Computed values

- SrCo(AsO4)(OH) (space group P212121): r²SCAN+U ΔEf -1.97 eV atom⁻¹
- Cs3Ac(AsO4)2 (space group P-3m1): r²SCAN average Bader volume per Cs atom 35.7 Å^3, average Bader volume per Ac atom 22.2 Å^3, average Bader volume per As atom 7.7 Å^3, average Bader volume per O atom 18.5 Å^3